{"compound": "hydroxylated monoclinic ZrO2(-111), with 4.5 bridging OH per nm²", "system": "reaction O-H* + HfCl4 → O-HfCl3* + HCl (first ligand exchange), 1.33 nm² cell", "method": "transition-state theory on RPBE//r²SCAN+rVV10", "remark": "r2SCAN+rVV10 missed its lab check on barriers; a more strongly bound state lies off this path; the products lie above the transition state", "log10(k/s⁻¹) from the adsorbed state at 100 °C": -1.7, "log10(k/s⁻¹) from the adsorbed state at 200 °C": 1.2, "log10(k/s⁻¹) from the adsorbed state at 300 °C": 3.1, "log10(k/s⁻¹) from the adsorbed state at 400 °C": 4.5}
{"compound": "bare Rh(111)", "system": "reaction TiCl3* → TiCl2* + Cl* (further dissociation; following TiCl4 → TiCl3* + Cl*; the grafted Ti is bonded to three Rh of the surface), 0.99 nm² cell", "method": "transition-state theory on rev-vdW-DF2//r²SCAN+rVV10", "remark": "not checked against measurements; its electronic state is in doubt; r2SCAN+rVV10's magnetism here may be an artefact", "log10 of the rate constant in s⁻¹ at 100 °C": 10.2, "log10 of the rate constant in s⁻¹ at 200 °C": 10.6, "log10 of the rate constant in s⁻¹ at 300 °C": 10.9, "log10 of the rate constant in s⁻¹ at 400 °C": 11.0}
{"compound": "Cl-covered Nb(110) (0.8 Cl atoms per nm² on the terrace)", "system": "etch step *NbOCl + *Cl → NbOCl2(g) (the Nb is an adatom, and takes Cl from the terrace), 1.23 nm² cell", "method": "transition-state theory on rev-vdW-DF2//r²SCAN+rVV10", "remark": "not checked against measurements; the products lie above the transition state; the saddle may be that of another motion", "log10 of the rate constant for crossing the barrier (in s⁻¹) at 25 °C": 4.9, "log10 of the rate constant for crossing the barrier (in s⁻¹) at 250 °C": 8.2, "log10 of the rate constant for crossing the barrier (in s⁻¹) at 600 °C": 9.9}
{"compound": "Si(001)-(2×1), bare except at the reaction site", "system": "reaction SiHCl2* → SiHCl* + Cl* (decomposition of an adsorbed fragment; the group's Cl moves to a surface Si atom that is three or more bonds from its site, and its Si atom bonds to a surface Si atom that is two bonds from its site) at the two atoms of one dimer (Si-SiHCl2 and Si-H), 2.36 nm² cell", "method": "transition-state theory on rev-vdW-DF2//r²SCAN+rVV10", "remark": "r2SCAN+rVV10 missed its lab check on barriers; a state with two lone dangling bonds may have a lower, spin-polarized form", "log10 of the rate constant in s⁻¹ from the start of the path at 400 °C": 7.9, "log10 of the rate constant in s⁻¹ from the start of the path at 600 °C": 8.9, "log10 of the rate constant in s⁻¹ from the start of the path at 800 °C": 9.6, "log10 of the rate constant in s⁻¹ from the start of the path at 1000 °C": 10.0}
{"compound": "amorphous SiO2 with 4.1 OH/nm²", "system": "reaction O-H* + O-Mg(C5H5)* → (O)2Mg* + CpH (later ligand exchange; following O-H* + MgCp2 → O-Mg(C5H5)* + CpH; the grafted Mg is bonded to one O and one OH of the surface), 1.45 nm² cell", "method": "transition-state theory on r²SCAN+rVV10", "remark": "this method missed its lab check on barriers; one patch of a glass that a learned potential made; the products lie above the transition state", "log10 of the rate constant in s⁻¹ at 100 °C": 6.4, "log10 of the rate constant in s⁻¹ at 200 °C": 7.7, "log10 of the rate constant in s⁻¹ at 300 °C": 8.6, "log10 of the rate constant in s⁻¹ at 400 °C": 9.2}
{"compound": "otherwise H-terminated Si(001)-(2×1)", "system": "reaction Ge2H6(g) → GeH3* + GeH3* (dissociative adsorption) at the two atoms of one dimer (bare Ge and bare Ge), 2.36 nm² cell", "method": "transition-state theory on r²SCAN+rVV10", "remark": "this method missed its lab check on barriers", "log10(k/s⁻¹) from the adsorbed state at 800 °C": 9.2, "log10(k/s⁻¹) from the adsorbed state at 1000 °C": 9.6}
{"compound": "GaN(0001) with co-adsorbed H on surrounding sites", "system": "reaction Mg(C5H5)2(g) + NH2* → NH(MgC5H5)* + C5H6(g) (exchange with a surface group; the two bonds swap partners) at a surface Ga atom, H on three top atoms in four, a neighbouring Ga bears H, 1.05 nm² cell", "method": "transition-state theory on rev-vdW-DF2//r²SCAN+rVV10", "remark": "not checked against measurements; the surface rearranged as it relaxed", "log10 of the rate coefficient in s⁻¹ for the barrier crossing out of an intermediate at 700 °C": 4.8, "log10 of the rate coefficient in s⁻¹ for the barrier crossing out of an intermediate at 900 °C": 6.3, "log10 of the rate coefficient in s⁻¹ for the barrier crossing out of an intermediate at 1100 °C": 7.4}
{"compound": "H-terminated 4H-SiC(000-1) with bilayer steps", "system": "reaction H* + H* → H2(g) (recombinative desorption) at two neighbouring atoms of a step's edge (Si-H and Si-H), 2.62 nm² cell", "method": "transition-state theory on RPBE//r²SCAN+rVV10", "remark": "r2SCAN+rVV10 missed its lab check on barriers; a spin crossing wasn't calculated", "log10 of the rate constant in s⁻¹ at 1100 °C": 4.1, "log10 of the rate constant in s⁻¹ at 1350 °C": 5.7, "log10 of the rate constant in s⁻¹ at 1600 °C": 6.9}
{"compound": "H-terminated Ge(111)", "system": "reaction GeH2(g) + H* → GeH3* (insertion in a surface bond) at a surface Ge atom, 1.25 nm² cell", "method": "transition-state theory on ωB97M-V//r²SCAN+rVV10 with a CCSD(T) cluster correction", "remark": "not checked against measurements; a barrierless path may exist", "log10(k/s⁻¹) from the adsorbed state at 300 °C": 12.1}
{"compound": "β-Si3N4(0001) with 6.0 NH2 and 6.0 NH per nm²", "system": "reaction N-MoCl4* + NH3 + NH3 → N-MoCl3(NH2)* + NH3·HCl (co-reactant's ligand exchange; following N-H* + MoCl5 → N-MoCl4* + HCl; the grafted Mo is bonded to one N of the surface; one surface proton has also moved), 1.50 nm² cell", "method": "transition-state theory on HSE06-D3(BJ)//r²SCAN+rVV10", "remark": "r2SCAN+rVV10 missed its lab check on barriers; the products lie above the transition state; the saddle may be that of another motion", "log10(k/s⁻¹) from the adsorbed state at 100 °C": -0.8, "log10(k/s⁻¹) from the adsorbed state at 200 °C": 1.8, "log10(k/s⁻¹) from the adsorbed state at 300 °C": 3.5, "log10(k/s⁻¹) from the adsorbed state at 400 °C": 4.7}
{"compound": "hydroxylated wurtzite ZnO(0001), with 5.6 bridging OH per nm²", "system": "reaction O-H* + WF6 → O-WF5* + HF (first ligand exchange), 1.08 nm² cell", "method": "transition-state theory on HSE06-D3(BJ)//r²SCAN+rVV10", "remark": "r2SCAN+rVV10 missed its lab check on barriers; a higher saddle may lie on the way; a more strongly bound state lies off this path; other bonds change too; the polar slab has an unscreened field", "log10(k/s⁻¹) from the adsorbed state at 100 °C": -9.8, "log10(k/s⁻¹) from the adsorbed state at 200 °C": -5.2, "log10(k/s⁻¹) from the adsorbed state at 300 °C": -2.3, "log10(k/s⁻¹) from the adsorbed state at 400 °C": -0.2}
{"compound": "β-ZrF4(100) surface", "system": "ligand transfer F* + Hhfac → hfac* + HF, which hands hfac to a top Zr atom (originally bonded to 6 F), 1.54 nm² cell", "method": "transition-state theory on rev-vdW-DF2//r²SCAN+rVV10", "remark": "r2SCAN+rVV10 missed its lab check on barriers; the products lie above the transition state", "log10(k/s⁻¹) from the adsorbed state at 150 °C": 6.9, "log10(k/s⁻¹) from the adsorbed state at 250 °C": 8.0, "log10(k/s⁻¹) from the adsorbed state at 350 °C": 8.7}
{"compound": "clean ruthenium (0001) surface", "system": "reaction Ta(NMe2)5 → Ta(NMe2)4* + NMe2* (dissociative adsorption), 1.01 nm² cell", "method": "transition-state theory on rev-vdW-DF2//r²SCAN+rVV10", "remark": "r2SCAN+rVV10 missed its lab check on barriers; crowded by its periodic images", "log10(k/s⁻¹) from the adsorbed state at 100 °C": 8.1, "log10(k/s⁻¹) from the adsorbed state at 200 °C": 9.2, "log10(k/s⁻¹) from the adsorbed state at 300 °C": 9.9, "log10(k/s⁻¹) from the adsorbed state at 400 °C": 10.4}
{"compound": "clean Si(001)-2×1, with one As atom just under the site", "system": "reaction PH3(g) → PH2* + H* (dissociative adsorption) at the two atoms of one dimer (bare Si and bare Si), 2.36 nm² cell", "method": "transition-state theory on rev-vdW-DF2//r²SCAN+rVV10", "remark": "r2SCAN+rVV10 missed its lab check on barriers", "log10(k/s⁻¹) from the adsorbed state at 800 °C": 9.4, "log10(k/s⁻¹) from the adsorbed state at 1000 °C": 9.9}
{"compound": "amorphous Al2O3 with an OH coverage of 7.2 nm⁻²", "system": "etch step *Al + *OH + HF(g) + H2O(g) → *Al-F + H2O(g) + H2O(g) (HF turning OH into H2O, with H2O as the proton's relay), 1.11 nm² cell", "method": "transition-state theory on r²SCAN+rVV10", "remark": "not checked against measurements; a lower path may exist; one patch of a glass that a learned potential made; the products lie above the transition state; the surface is metastable, as it has a lower form", "log10(k/s⁻¹) from the adsorbed state at 25 °C": 3.7, "log10(k/s⁻¹) from the adsorbed state at 250 °C": 7.5, "log10(k/s⁻¹) from the adsorbed state at 600 °C": 9.5}
{"compound": "clean RuAl(110) slab", "system": "etch step CCl4(g) → CCl3 (on 1 Ru) + Cl (on 1 Ru), where the CCl3 is held only through its Cl, with no bond from its C to the surface (CCl4 breaking its C-Cl bond), 1.00 nm² cell", "method": "transition-state theory on rev-vdW-DF2//r²SCAN+rVV10", "remark": "not checked against measurements; its electronic state is in doubt; r2SCAN+rVV10's magnetism here may be an artefact", "log10(k/s⁻¹) from the adsorbed state at 25 °C": 10.8, "log10(k/s⁻¹) from the adsorbed state at 250 °C": 11.9}
{"compound": "monoclinic HfO2(-111) with hydroxyl coverages of 2.3 OH/nm² (terminal) and 2.3 OH/nm² (bridging)", "system": "reaction O-H* + O-Hf(NMe2)3* → (O)2Hf(NMe2)2* + HNMe2 (later ligand exchange; following O-H* + Hf(NMe2)4 → O-Hf(NMe2)3* + HNMe2; the grafted Hf is bonded to two O of the surface), 1.31 nm² cell", "method": "transition-state theory on RPBE//r²SCAN+rVV10", "remark": "r2SCAN+rVV10 missed its lab check on barriers; the products lie above the transition state", "log10 of the rate constant in s⁻¹ at 100 °C": 0.0, "log10 of the rate constant in s⁻¹ at 200 °C": 2.8, "log10 of the rate constant in s⁻¹ at 300 °C": 4.7, "log10 of the rate constant in s⁻¹ at 400 °C": 6.0}
{"compound": "amorphous InGaZnO4 with 6.9 OH/nm²", "system": "reaction O-H* + Ta(NtBu)(NEt2)3 → O-Ta(NtBu)(NEt2)2* + HNEt2 (first ligand exchange), 1.16 nm² cell", "method": "transition-state theory on rev-vdW-DF2//r²SCAN+rVV10", "remark": "r2SCAN+rVV10 missed its lab check on barriers; crowded by its periodic images; one patch of a glass that a learned potential made", "log10(k/s⁻¹) from the adsorbed state at 100 °C": 9.6, "log10(k/s⁻¹) from the adsorbed state at 200 °C": 10.1, "log10(k/s⁻¹) from the adsorbed state at 300 °C": 10.3, "log10(k/s⁻¹) from the adsorbed state at 400 °C": 10.5}